Formula & System & Method & Remark & Result \\
\hline
fluorinated m-HfO$_2$($\bar{1}$11) (18.3 F/nm²) with adsorbed COS & molecular adsorbate, areal density 0.76 nm⁻² & rev-vdW-DF2//r2SCAN+rVV10 & not checked against measurements; the surface is metastable, as it has a lower form; a bond of the surface opens & E$_{slab}$+ads − E$_{slab}$ − E$_{ads}$,free -0.29 eV \\
MoO$_2$Cl$_2$ on hydroxylated bixbyite Y$_2$O$_3$(111) with 3.1 bridging OH per nm² & molecular adsorbate, areal density 0.52 nm⁻² & ωB97M-V//r2SCAN+rVV10 & not checked against measurements; at best metastable, as a reacted form is lower in r2SCAN+rVV10 & E$_{slab}$+ads − E$_{slab}$ − E$_{ads}$,free -2.91 eV \\
AsH$_3$ on hydroxylated α-quartz SiO$_2$(0001) with 9.7 geminal (Q2) silanols per nm² & molecular adsorbate, areal density 0.70 nm⁻² & HSE06-D3//r2SCAN+rVV10 & the same calculation in r2SCAN+rVV10 missed its lab check & E$_{slab}$+ads − E$_{slab}$ − E$_{ads}$,free -0.27 eV \\
NH$_2$ on the fully Si–H terminated Si(110) surface & molecular adsorbate, areal density 0.80 nm⁻² & RPBE-D3//r2SCAN+rVV10 & not checked against measurements; at best metastable, as a reacted form is lower in r2SCAN+rVV10; a bond of the surface opens & E$_{slab}$+ads − E$_{slab}$ − E$_{ads}$,free -1.32 eV \\
SiCl$_4$* on Si-terminated tetragonal MoSi$_2$(112) with O* preadsorbed at 12.1 nm⁻² & in-plane cell area 1.24 nm² & r2SCAN+rVV10//rev-vdW-DF2 & the same calculation in rev-vdW-DF2 missed its lab check on clean surfaces; the surface itself rearranges; the layer has a lower arrangement that the search missed; may include a further rebuilding of the surface & chemisorption or physisorption energy (negative if bound) -0.57 eV; shift in adsorption energy vs. the clean surface (positive if weaker) -0.15 eV \\
SiMe2(NMe2)2 adsorbed on a free monolayer of MoS2 & molecular adsorbate, areal density 0.72 nm⁻² & rev-vdW-DF2//r2SCAN+rVV10 & not checked against measurements & E$_{slab}$+ads − E$_{slab}$ − E$_{ads}$,free -0.52 eV \\
Ru(EtCp)2 adsorbed on amorphous Al2O3 with 7.2 OH per nm² & molecular adsorbate, areal density 0.45 nm⁻² & ωB97M-V//r2SCAN+rVV10 & not checked against measurements; one small patch, and a learned potential made the glass; the surface is metastable, as it has a lower form & E$_{slab}$+ads − E$_{slab}$ − E$_{ads}$,free -1.18 eV \\
RuO3 adsorbed on Ru(0001) precovered with 5.9 N per nm² & 1.02 nm² cell & r2SCAN+rVV10//rev-vdW-DF2 & the same calculation in rev-vdW-DF2 missed its lab check on clean surfaces & chemisorption or physisorption energy (negative if bound) -4.06 eV; shift in adsorption energy vs. the clean surface (positive if weaker) 1.54 eV \\